Computed values

monoclinic NiRh2Bi6 [#8]
functional: r2SCAN
energy of formation: -0.10 eV per atom

triclinic V7S13 [#1]
functional: r2SCAN
energy of formation: -1.08 eV per atom

Al3VO6 [R-3], (012) surface
functional: r²SCAN+U
surface energy: 1.72 J/m²

monoclinic ordered TiGe0.5Si1.5 [#5]
functional: r2SCAN
volume: 14.4 Å³ per atom

(001) tetragonal FeNi2Te surface [#139], slab: large
functional: learned potential, on a structure that it relaxed and DFT didn't
adsorption energy of O by a learned potential, on a structure that it relaxed and DFT didn't: 2.97 eV

triclinic Zn15SnP8N24 [#1]
functional: r²SCANh
theoretical band gap: 2.12 eV

Tl2TeO6 [P42/mnm]
functional: PBEsol
net moment: 0.00 μB per atom

InAsO4 [P3121]
functional: HSE06
net moment: 0.00 μB per atom

orthorhombic Cs2Pt3Ge3 [#63]
functional: r2SCAN
net moment: 0.00 μB per atom

cubic K3BiS3 [#198]
functional: r2SCAN
shear modulus: 10 GPa
Young's modulus: 25 GPa

(100) defect chalcopyrite zinc aluminum selenide surface
functional: r²SCAN+rVV10
ionization potential: 6.11 eV

orthorhombic Cs4CaIn2As4 [#49]
functional: r2SCAN
bulk modulus: 13 GPa